We ran PBEsol0 on Li4Ge2S3O3 (P1) (remark: doubtful: it includes the strain energy of another functional's geometry) and found that its enthalpy of mixing ΔH_mix from the Imm2 end members Li2GeO3 and Li2GeS3 is 143.6 meV atom⁻¹.